1. Co5Pd (R32, No. 155), -3% strain along [1-100], no Poisson relaxation: PBEsol mean NN distance 2.427 Å, shortest bond length from Co to its first coordination sphere 2.403 Å, distance from Co to its farthest first-shell neighbor 2.529 Å
2. MgSn3Zn2O6 (Pm, No. 6), -1.5% biaxial strain parallel to (001), zero out-of-plane strain: PBE+D3(BJ) mean NN distance 2.025 Å, shortest bond length from O to its first coordination sphere 1.930 Å, distance from O to its farthest first-shell neighbor 2.270 Å
3. WMoN2 (P6_3/mmc, No. 194), +1.6% biaxial strain parallel to (0001), zero out-of-plane strain: PBEsol mean NN distance 2.179 Å, shortest bond length from W to its first coordination sphere 2.214 Å, distance from W to its farthest first-shell neighbor 2.214 Å
4. Sn3SiO8 (R-3, No. 148), in the Sn3GeO8 lattice: PBE mean NN distance 1.952 Å, average distance from the Si site to its 6 nearest neighbors 1.873 Å
5. MoOS (Cmmm, No. 65), in the TiOS lattice: PBE mean NN distance 2.132 Å, mean radius of the first coordination shell around the molybdenum site 2.011 Å
6. YAlO3 (yttrium monoaluminate) (P6_3/mmc, No. 194), in the InAlO3 lattice: PBEsol mean NN distance 1.922 Å, average distance from the Y site to its 6 nearest neighbors 2.194 Å
7. SrSnTi2O6 (P4/mmm, No. 123), in the SrSnZr2O6 lattice: PBEsol mean NN distance 2.230 Å, average distance from the Ti site to its 6 nearest neighbors 2.061 Å
8. TiWN (P3m1, No. 156), in the TiWC lattice: PBEsol mean NN distance 2.092 Å, average distance from the N site to its 6 nearest neighbors 2.101 Å